Calculated properties

formula & symmetry & system & functional & remark & result \\
\hline
Mo2C (dimolybdenum carbide) & Pbcn, No. 60 & In_i & DFT-r2SCAN & not checked against measurements & solution energy of In relative to bulk In 7.66 eV \\
W2C (ditungsten carbide) & P-31m, No. 162 & V_C–O complex, lowest-energy C site, O coordinated by 4 W and 2 C, vacancy formation energy included, O from H2O releasing H2, C referenced to the pure element & DFT-r2SCAN & not checked against measurements & heat of solution without zero-point correction 1.38 eV; zero-point-corrected energy of solution ΔE_sol 1.19 eV \\
HfC (hafnium carbide) & Fm-3m, No. 225 & Y_Hf & DFT-r2SCAN & not checked against measurements & defect formation energy of dissolved Y, chemical potentials fixed by bulk Y and bulk Hf 2.16 eV \\
HfAl2O5 with an amorphous structure & - & one triplet O2 molecule, lowest-energy site in one cell, centered 2.19 Å from the nearest atom of the pristine glass, shortest O–O contact 2.51 Å & r2SCAN on r2SCAN+rVV10 geometries & not checked against measurements; a learned potential made the glass; the search can miss sites where the gas takes an electron or reacts & ΔE_sol (free gas → dissolved state, negative if exothermic) 0.87 eV \\
Mo2N (dimolybdenum nitride) & I4_1/amd, No. 141 & Sb_N & optB86b-vdW on r2SCAN geometries & not checked against measurements; the host's order may not be its lowest; the perfect host can distort, which makes this less sure & solution energy of Sb relative to bulk Sb and N2 8.41 eV \\
TiAlN2 & I4_1/amd, No. 141 & V_Al–S complex, 2-fold N-coordinated S, single Ti-on-Al antisite, vacancy formation counted, reference H2S minus H2 for S, pure Al for the removed atom & PBEsol on rescaled r2SCAN geometries & not checked against measurements & heat of solution without zero-point correction 6.21 eV; solution energy including r2SCAN zero-point energy 6.15 eV \\
Ru2Al3 & I4/mmm & Re on Ru's site & PBEsol on r2SCAN geometries & not checked against measurements & defect formation energy of dissolved Re, chemical potentials fixed by bulk Re and bulk Ru 1.79 eV \\
Ni2Si (dinickel silicide) & Pnma, No. 62 & P_i, most stable site, P takes a site of Si and pushes that atom out, P next to 9 Ni, host Ni/Si displaced off the lattice sites, P taken from PH3 with release of H2 & RPBE on rescaled r2SCAN geometries & not checked against measurements; the lowest interstitial has a host atom off its site, which may take a high barrier to reach; in the undisturbed crystal it would dissolve less, bind to vacancies more strongly and perhaps move faster & heat of solution without zero-point correction 3.23 eV; solution energy including r2SCAN zero-point energy 3.08 eV \\
AuAl2 & Fm-3m & Ca on Au's site, rich limits set by the pure elements or spontaneous vacancies, ignoring other compounds & PBEsol on r2SCAN geometries & not checked against measurements & heat of solution of bulk calcium at the Au-rich limit 3.38 eV; heat of solution of bulk calcium at the Al-rich limit 2.02 eV \\
WC (tungsten carbide) & P-6m2, No. 187 & Ir_W & RPBE on r2SCAN geometries & not checked against measurements & defect formation energy of dissolved Ir, chemical potentials fixed by bulk Ir and bulk W 1.87 eV \\
amorphous Ti35Al15N50 with one added Li atom & - & seeded in the largest open-volume sites and relaxed, site-averaged & RPBE on r2SCAN geometries & not checked against measurements; a learned potential made the glass & solution energy referenced to bulk Li -0.42 eV \\
an extra La atom in amorphous Y2O3 & - & charge +3, Fermi level at mid-gap, mean over cells' lowest sites & PBEsol on r2SCAN geometries & not checked against measurements; a learned potential made the glass; the glass settled further in some cells & solution energy referenced to bulk La -5.25 eV; solution energy (atomic La reference) -9.99 eV \\
Ti3SiC2 (titanium silicon carbide) & P6_3/mmc, No. 194 & Ta_i & RPBE on r2SCAN geometries & not checked against measurements; it pushes an atom of Ti off its site & solution energy of Ta relative to bulk Ta 2.41 eV \\
PtAl2 (platinum dialuminide) & Fm-3m, No. 225 & K_Al, rich limits from the elemental reference phases or the onset of spontaneous vacancy formation, neglecting secondary compound phases & DFT-r2SCAN & not checked against measurements & heat of solution of bulk potassium at the Pt-rich limit 2.39 eV; heat of solution of bulk potassium at the Al-rich limit 3.84 eV \\
TiN & Fm-3m & interstitial C, most stable site, C taken from CH4 with release of H2 & PBEsol on rescaled r2SCAN geometries & not checked against measurements & heat of solution without zero-point correction 7.03 eV; solution energy including r2SCAN zero-point energy 6.50 eV \\
Ta5N6 & P6_3/mcm, No. 193 & Pd_Ta, most favorable crystallographically distinct site & RPBE on r2SCAN geometries & not checked against measurements & defect formation energy of dissolved Pd, chemical potentials fixed by bulk Pd and bulk Ta 3.11 eV \\
VN & P-6m2 & interstitial Be & optB86b-vdW on r2SCAN geometries & not checked against measurements; a structure wasn't relaxed in its final electronic state & solution energy of Be relative to bulk Be 1.90 eV \\
ZrC & Fm-3m & interstitial Os & DFT-r2SCAN & not checked against measurements & solution energy of Os relative to bulk Os 8.19 eV \\
CuAl2 (copper dialuminide) & I4/mcm, No. 140 & Nb_Cu, rich limits from the elemental reference phases or the onset of spontaneous vacancy formation, neglecting secondary compound phases & RPBE on r2SCAN geometries & not checked against measurements & heat of solution of bulk niobium at the Cu-rich limit 1.57 eV; heat of solution of bulk niobium at the Al-rich limit 1.11 eV \\
amorphous Zr2Al2O7 with one added Ge atom & - & q = 0, ensemble mean over amorphous models, lowest-energy site in each & HSE06 on r2SCAN geometries & not checked against measurements; a learned potential made the glass & solution energy (atomic Ge reference) -0.45 eV \\
HfB2 & P6/mmm & Nb on Hf's site & RPBE on r2SCAN geometries & not checked against measurements; may not be converged with the cell's size & defect formation energy of dissolved Nb, chemical potentials fixed by bulk Nb and bulk Hf 0.76 eV \\
Ta4N3 & I4/mmm, No. 139 & Ag_i, vacancy-ordered B1 superstructure & PBEsol on r2SCAN geometries & not checked against measurements & solution energy of Ag relative to bulk Ag 6.46 eV \\
ZrSi2 & Cmcm & interstitial Au & DFT-r2SCAN & not checked against measurements & solution energy of Au relative to bulk Au 1.91 eV \\
NbAl3 (niobium trialuminide) & I4/mmm, No. 139 & Zr_Nb & RPBE on r2SCAN geometries & not checked against measurements & defect formation energy of dissolved Zr, chemical potentials fixed by bulk Zr and bulk Nb 0.02 eV \\
NbC (niobium carbide) & Fm-3m, No. 225 & Zr_Nb & optB86b-vdW on r2SCAN geometries & not checked against measurements & defect formation energy of dissolved Zr, chemical potentials fixed by bulk Zr and bulk Nb -0.73 eV \\
TaB2 (tantalum diboride) & P6/mmm, No. 191 & Na_Ta & PBEsol on r2SCAN geometries & not checked against measurements & defect formation energy of dissolved Na, chemical potentials fixed by bulk Na and bulk Ta 1.33 eV \\
Pd (palladium) & Fm-3m, No. 225 & I–vacancy complex, vacancy creation plus I insertion from an I2 gas reservoir, I–Pd coordination number 12 & RPBE on rescaled r2SCAN geometries & not checked against measurements; run without spin, though r2SCAN would give the crystal moments & heat of solution without zero-point correction 0.82 eV; solution energy including r2SCAN zero-point energy 0.83 eV \\
NiSi2 (nickel disilicide) & Fm-3m, No. 225 & Au_Si, rich limits from the elemental reference phases or the onset of spontaneous vacancy formation, neglecting secondary compound phases & PBEsol on r2SCAN geometries & not checked against measurements & heat of solution of bulk gold at the Ni-rich limit -0.56 eV; heat of solution of bulk gold at the Si-rich limit 0.11 eV \\
RhSi (rhodium silicide) & Pnma, No. 62 & Sb_Si, rich limits from the elemental reference phases or the onset of spontaneous vacancy formation, neglecting secondary compound phases & DFT-r2SCAN & not checked against measurements & heat of solution of bulk antimony at the Rh-rich limit -0.28 eV; heat of solution of bulk antimony at the Si-rich limit 1.41 eV \\
RuAl (ruthenium aluminide) & Pm-3m, No. 221 & Sc_Ru, rich limits from the elemental reference phases or the onset of spontaneous vacancy formation, neglecting secondary compound phases & optB86b-vdW on r2SCAN geometries & not checked against measurements & heat of solution of bulk scandium at the Ru-rich limit 0.24 eV; heat of solution of bulk scandium at the Al-rich limit -1.01 eV \\
amorphous Sc2O3 & - & one N2 molecule, at one cell's lowest site, centred 1.29 Å from the nearest atom of the undisturbed glass, closest contact N to Sc 2.36 Å & r2SCAN on r2SCAN+rVV10 geometries & not checked against measurements; a learned potential made the glass; bonds of the glass change; for the intact gas, which may also react with the glass & ΔE_sol (free gas → dissolved state, negative if exothermic) 2.17 eV \\
amorphous ZrB2 with one added Re atom & - & seeded in the largest open-volume sites and relaxed, site-averaged & DFT-r2SCAN & not checked against measurements; a learned potential made the glass & solution energy referenced to bulk Re 0.02 eV \\